Simulation summary

At the r²SCAN+SOC level, SrSc$_2$NbO$_6$ in R32 (at a pressure of 6 GPa) shows a density of states at the Fermi level of 0.599 states/eV per atom.
According to GGA-PBEsol, Ti$_3$Co$_3$Ge$_2$Si in P-6 has a density of states at the Fermi level of 0.824 states/eV per atom.